Simulation summary

Compound & Symmetry & Functional & Result \\
\hline
Mg6AlSn & Amm2 & r²SCAN & unscreened free-carrier plasma energy ħω_p 6.30 eV; lowest of the three principal unscreened plasma energies 6.04 eV; lowest-energy plasmon 12.17 eV; Q$_{LSP}$ (−ε′/ε″) at 633 nm 1.7; solar absorptance α$_s$ (opaque) 15 %; visible light transmission (VLT) through a 10 nm film 16 % \\
LaCu$_2$Zn$_9$ & I4$_1$/amd & r²SCAN & CIE 1976 lightness 86; redness (a*) -3; b* (CIELAB color) 2; C* (CIELAB color) 3 \\
Ca$_2$ZnSi & P2$_1$/m & r²SCAN & real part ε$_1$ of the complex permittivity for 633 nm light -2.5; optical dielectric constant (imaginary part, 633 nm) 18 \\
Sc$_3$MgPt$_2$ & Pmc2$_1$ & r²SCAN & wavelength of the dip in R(λ) 400 nm; minimum reflectance of the dip 35 % \\